With HSE, we obtain for an Ga3≡N• dangling bond near the Si$_3$N$_4$/GaN(1$\bar{1}$00) interface (1.1 Å into GaN from interface 2, E$_F$ at VBM(GaN), H$_2$ molecule reservoir) (remark: one site in one model; not checked against measurements) a formation energy starting from the H-saturated site, charge state q = 0 of 2.43 eV and a formation energy starting from the H-saturated site, charge state q = -1 of 3.99 eV.